Simulation summary

Within r2SCAN, the recoil ejection of Br from the surface of initially bare Si(100), with buckled dimers (p(2×2)), then modified (added HBr: 0.8 per nm²) (kick along the outward normal to the Br atom, which has 1 Br-Si bond to the surface and is outermost, 1.18 nm² cell at 0 K) (remark: Bader's method divides the host's own bonds unreliably) is found to have a mean Bader charge on the bonded Si neighbors before the kick of 0.49 e.